First-principles data

Calculations on an O atom (bonded to 2 Ga at 1.82 to 1.85 Å) in InGaZnO4 (amorphous, quench rate = 270 K/ps) (defect-free, melt-quenched sample 6) with LAK on r2SCAN geometries (remark: such values missed their lab check; a learned potential made the glass; the sign means little, as η is near 1) yield a ¹⁷O QCC (C_Q) of -4.36 MHz.